## SrTeO₄ (Pbcn), at 600 kelvin
r2SCAN results
lattice thermal conductivity κL: 1.6 W/mK
lattice thermal conductivity κl in the absence of isotopic disorder: 1.6 W/mK
lattice thermal conductivity of a polycrystal with 100 nm grains: 1.4 W/mK
lattice thermal diffusivity (D_lat): 0.65 mm²/s
CV per unit volume: 2.47 MJ/(m³ K)
heat-capacity-weighted anharmonic linewidth-to-frequency ratio in percent: 3.9

## YCo₃O₆ (C2/m), at 300 kelvin
r2SCAN+U results
lattice thermal conductivity κL: 32 W/mK
lattice thermal conductivity κl in the absence of isotopic disorder: 32 W/mK
lattice thermal conductivity of a polycrystal with 100 nm grains: 20 W/mK
lattice thermal diffusivity (D_lat): 12 mm²/s
CV per unit volume: 2.66 MJ/(m³ K)
heat-capacity-weighted anharmonic linewidth-to-frequency ratio in percent: 0.50